Simulation summary

Calculations on an O atom (in CH2O2; bonded to H and C; donating an H bond to O) of reacted HCOOH (turned into C2H5O2 (with CH3 from the slab, on Si)) on α-cristobalite SiO2(101) with 2.4 OSiMe3 and 2.4 OH per nm² (coverage 0.61 per nm²) with r2SCAN ΔSCF on r2SCAN+rVV10 geometries (remark: its lab check passed, but had no case like this; one of several forms of this termination; other products may be lower) yield an O 1s core-electron binding energy (CEBE) from the adsorbate-free substrate's vacuum level on a scale anchored to one measured line of 537.66 eV, an O 1s BE shift from the substrate signal of 0.39 eV, an O 1s BE shift from the substrate line (initial-state part only) of -0.09 eV and a relaxation contribution to the O 1s chemical shift with respect to the substrate peak of 0.48 eV.
With HSE06 ΔSCF on r2SCAN+rVV10 geometries, we obtain for an O atom (bonded to C, and to Al of the surface) of intact adsorbed butanal on a-Al$_2$O$_3$ (7.2 OH/nm²) (surface coverage 0.90 nm⁻²) (remark: one small patch, and a learned potential made the glass; the surface is metastable, as it has a lower form; less sure, as electrons probably drifted into a level that the hole pulls down) an O 1s core-electron binding energy (CEBE) from the adsorbate-free substrate's vacuum level on a scale anchored to one measured line of 538.80 eV and an O 1s BE shift from the substrate signal of 2.81 eV.
With HSE06 ΔSCF on r2SCAN+rVV10 geometries, we obtain for a surface O atom (bonded to H and Hf; 0.5 Å above the adsorbate-free surface's top heavy atom) beside reacted EtOH (split into C2H5O (on Hf) and H (on O)) on bare (001) surface of monoclinic HfO$_2$ (surface coverage 0.95 nm⁻²) (remark: its lab check passed, but had no case like this; the surface is metastable, as it has a lower form; other products may be lower) an O 1s core-electron binding energy (CEBE) from the adsorbate-free substrate's vacuum level on a scale anchored to one measured line of 536.65 eV and an O 1s BE shift from the substrate signal of 0.60 eV.